[HISS] O dangling bond (backed by one Si) with added OH near the interface of SiO2 on Si0.75Ge0.25(001) strained to Si, in the amorphous SiO2, 5.4 Å away from interface 1 (remark: one site in one model; shallow levels aren't counted; a lower structure may be missing): q (E_VBM ≤ E_F ≤ E_CBM, Si0.75Ge0.25) = 0.00 e